Calculated properties

Q: What does DFT-HSE06 give for corundum-type Mg4Ta2O9 in P-3c1?
A: The theoretical minimum direct band gap is 6.02 eV.